Formula  Space group  System  Method  Remark  Isotropic ¹¹B hyperfine coupling a [MHz]  Axial ¹¹B hyperfine coupling b (A∥ = a + 2b) [MHz]
BN  F-43m  interstitial N, charge 0, spin 1/2, about D2 symmetry, nucleus: B with 4 N at 1.53 to 1.57 Å, 3.58 Å from the atom with the most spin, mean of 4 alike  r2SCAN on HSE06 geometries  in a test radical the isotropic part was over 25% off the all-electron value  7.74  1.24